DFT results

We ran r2SCAN meta-GGA on Ti20Si12C in P2/m and found that its E_f is -0.84 eV atom⁻¹.
When V4WMo4 in I4/mmm is calculated with r2SCAN meta-GGA, the E_f is -0.11 eV atom⁻¹.
When NbCo4Pt in F-43m is calculated with r2SCAN meta-GGA, the net magnetization is 1.10 μB/atom.
We ran r2SCAN meta-GGA on dicalcium nitride in Fd-3m and found that its L* (CIELAB colour) is 53, its a* coordinate in CIELAB color space is -14, its CIELAB b* is 1 and its CIELAB chroma C* is 14.